Calculated properties

## LaMn<sub>2</sub> (Fd-3m), in the unit cell of LaAl<sub>2</sub>
DFT-r2SCAN results
DOS near E<sub>F</sub> (about ±0.2 eV): 1.356 states/eV per atom
spin polarization ratio near the Fermi energy: -39.66 %
stiffness matrix element C11: 23.42 GPa
stiffness matrix element C12: -4.79 GPa
stiffness matrix element C44: -10.24 GPa
maximum local spin moment: 3.914 Bohr magnetons